{"compound": "Mg2Mn2Nb2O9", "space_group": "#165", "method": "a search for hops corrected in HSE06 (with a learned potential, which alone relaxed some or all structures)", "HSE06 migration barrier of interstitial H along the lowest-energy path [eV]": 0.507}
{"compound": "CaZn2As2", "space_group": "#164", "system": "(10-11) face", "method": "r2SCAN+rVV10", "remark": "about 0.6 eV more on a face of like energy", "electron affinity (semilocal DFT) [eV]": 3.13, "semilocal ionization energy [eV]": 3.98}